Crystal & Symmetry & Case & Theory & Remark & Result \\
\hline
layered h-GaN (constrained flat) with 12.5 cat.% Zn and charge-compensating nitrogen vacancies (4.17% of N sites) & - & unstressed, disorder represented by a single Ga$_{42}$Zn$_{6}$N$_{46}$ quasirandom cell & r2SCAN+rVV10 & - & average Bader charge of Ga 1.69 e; average Bader charge of Zn 1.08 e; average Bader charge of N -1.69 e \\
regular network Si-O bond near the interface of a-SiO$_{2}$ with an a-ZrO$_{2}$ overlayer & - & 1.4 Å into the amorphous SiO2 from interface 1, total charge 0, reaction: Si-O + H2 → Si-H + H-O & RPBE + transition-state theory with a kT/h prefactor & one path at one site in one model; not checked against measurements & log10(k$_{f}$/s⁻¹) with zero-point energy correction at 125 °C -37.3; log10(k$_{f}$/s⁻¹) with zero-point energy correction at 400 °C -16.5 \\
hydroxylated monoclinic HfO2(-111), with 2.3 terminal OH and 2.3 bridging OH per nm² & - & C atom (in C8H21HfN2O; bonded to 3 H and C; one of 4 alike) of the adsorbed product of the step O-Hf(NEt2)3* + H2O → O-Hf(NEt2)2(OH)* + HNEt2 (earlier: Hf(NEt2)4 binds at O-H and loses NEt2 as HNEt2), coverage 0.76 per nm² & r2SCAN ΔSCF on r2SCAN+rVV10 geometries & not checked against measurements; the product may have lower forms & core-level C 1s binding-energy shift (relative to C bonded to 3 H and C in gaseous Hf(NEt2)4) -0.28 eV; initial-state part of the C 1s shift (relative to C bonded to 3 H and C in gaseous Hf(NEt2)4) 0.58 eV; final-state (screening) part of the C 1s shift (relative to C bonded to 3 H and C in gaseous Hf(NEt2)4) -0.86 eV \\
gas-phase reaction RhCp(CO)(N2) → RhCp(N2) + CO & - & - & PBE0-D3(BJ) & - & Rh-C internuclear distance to the outgoing ligand in the undissociated reactant 1.838 Å; Σ(Wiberg-Mayer bond orders) to the leaving ligand 1.08; relaxed force constant (1/compliance constant) of the scissile bond 336 N/m; Bader charge of the leaving ligand in the reactant -0.17 e; vertical electronic dissociation energy (unrelaxed fragments) 245 kJ mol⁻¹ \\
SiH$_{3}$CH$_{3}$ adsorbed on the Si-terminated Mo$_{3}$Si(110) surface & - & - & detailed balance with unit sticking on optB88-vdW//rev-vdW-DF2 & the same calculation in rev-vdW-DF2 missed its lab check on binding energies & log10 of the rate constant for desorption in s⁻¹ at 200 °C 3.4; log10 of the rate constant for desorption in s⁻¹ at 300 °C 5.7; log10 of the rate constant for desorption in s⁻¹ at 400 °C 7.3 \\
cubic BAs & F$\bar{4}$3m & point defect Zr$_{B}$, off-centre Zr configuration, q = +1, n$_{def}$ = 1 × 10^20 cm^-3, phonon–electron scattering omitted & r2SCAN + T-matrix and Boltzmann transport & this method missed its lab check on dopants that give free carriers & mean defect scattering rate of 1.5 THz phonons 1.1 ns⁻¹; mean defect scattering rate of 2 THz phonons 4.5 ns⁻¹; mean defect scattering rate of 3 THz phonons 110 ns⁻¹; mean defect scattering rate of 4 THz phonons 150 ns⁻¹; mean defect scattering rate of 6 THz phonons 95 ns⁻¹; mean defect scattering rate of 8 THz phonons 98 ns⁻¹ \\
gas-phase silylation reaction YCl$_{3}$ + SiH$_{4}$ → Y(SiH$_{3}$)Cl$_{2}$ + HCl & - & - & ωB97M-V//ωB97X-D3(BJ) & - & Eckart transmission coefficient for the highest-energy transition state at 100 °C 1; Eckart transmission coefficient for the highest-energy transition state at 200 °C 1; Eckart transmission coefficient for the highest-energy transition state at 300 °C 1; Eckart transmission coefficient for the highest-energy transition state at 400 °C 1 \\
a-InGaO (In:Ga = 1:5) & - & O atom (bonded to 1 In and 2 Ga; 3.52 Å from the defect) at interstitial H (charge +1; as a hydroxyl; nearest metals In at 2.4 Å, Ga at 2.5 Å, In at 2.6 Å, Ga at 3.0 Å and Ga at 3.4 Å) & HSE06 on r2SCAN geometries & such values missed their lab check; a learned potential made the glass & ¹⁷O quadrupole coupling constant (C_Q) 6.02 MHz \\
InN & P6$_{3}$mc & extrinsic SF on (0001), periodic images 54 Å apart & TASK on r2SCAN geometries & not checked against measurements & theoretical BGN 0.139 eV; valence band maximum relative to that of the perfect crystal 0.084 eV; ΔE$_{c}$ relative to the perfect crystal (positive = higher in energy) -0.055 eV \\
adsorbed Ti monomer on the clean (001) surface of beta-Mo$_{2}$N & - & non-reacted adsorption configuration & RPBE & the same calculation in r2SCAN+rVV10 missed its lab check & binding energy relative to the free atom (positive = bound) 3.84 eV \\
bare Si(100) in the p(2×2) buckled-dimer reconstruction & - & O atom (in C5MoO5; bonded to C, and to Si of the surface) of reacted Mo(CO)6 (split into C5MoO5 (on Si) and CO (on Si)), surface coverage 0.85 nm⁻² & r2SCAN ΔSCF on r2SCAN+rVV10 geometries & not checked against measurements; other products may be lower & core-level O 1s binding-energy shift (relative to O bonded to C in gaseous hexacarbonylmolybdenum) -1.14 eV; initial-state part of the O 1s shift (relative to O bonded to C in gaseous hexacarbonylmolybdenum) 0.76 eV; final-state (screening) part of the O 1s shift (relative to O bonded to C in gaseous hexacarbonylmolybdenum) -1.90 eV \\
gas-phase dissociative electron attachment e⁻ + SnMe3(NEt2) → SnMe2(NEt2) + CH3⁻ & - & - & B2GP-PLYP-D3(BJ)//ωB97X-D3(BJ) & not checked against measurements & thermochemical threshold E$_{th}$(0 K) 2.81 eV \\
dissociation of adsorbed HCHO into HCO* and H* on Al-terminated RuAl(100) & - & - & rev-vdW-DF2 & this method missed its lab check & activation barrier relative to the adsorbed reactant 0.83 eV; transition-state energy relative to the gas-phase reactant -1.06 eV \\
the gas-phase reaction TaBr5 + H2S → TaBr4(SH) + HBr & - & - & transition-state theory on ωB97M-V//PBE0-D3(BJ) & not checked against measurements; the barrier from the reactants' complex may be much higher & base-10 logarithm of the per-molecule reaction rate in s⁻¹ at 200 °C and p(co-reactant) = 100 Pa -1.1; base-10 logarithm of the per-molecule reaction rate in s⁻¹ at 300 °C and p(co-reactant) = 100 Pa -0.5; base-10 logarithm of the per-molecule reaction rate in s⁻¹ at 400 °C and p(co-reactant) = 100 Pa 0.0 \\
amorphous Si3N4 with 4.3 NH2 and 4.3 NH per nm², carrying the product of N-H* + MoF6 → N-MoF5* + HF & - & reaction MoF5* + H2 → MoHF4* + HF, 1.16 nm² cell & optB88-vdW//r2SCAN+rVV10 & not checked against measurements; its edge-sharing tetrahedra may be unusually reactive; one patch of a glass that a learned potential made; the precursor's own reaction is doubtful; the slab has a lower form & adsorbed-product state energy with respect to the isolated reactants 0.88 eV; reaction energy to the fully separated products, referenced to the separated reactants 1.56 eV; reaction energy from the separated reactants to the separated products, with the surface annealed 1.09 eV; desorption energy E$_{des}$ of the gas-phase product 0.68 eV \\
B1-phase Al$_{0.75}$Sc$_{0.25}$N with Y occupying 4.17% of cation sites & - & unstressed, disorder represented by a single Al$_{34}$Sc$_{12}$Y$_{2}$N$_{48}$ quasirandom cell & LDA & the same calculation in r2SCAN+rVV10 missed its lab check & energy above the wurtzite phase 88.7 meV per formula unit \\